Simulation summary

polar orthorhombic (Pca21) HfO2 with Ti on 6.25% of the cation sites, stress-free, one quasi-random Hf30Ti2O64 cell, single domain, axis 1 the long one and 3 along the polarization as counted from fluorite by r²SCAN+rVV10 (remark: not checked against measurements) => C11 379 GPa, C22 410 GPa, C33 401 GPa, C23 127 GPa, C13 103 GPa, C12 141 GPa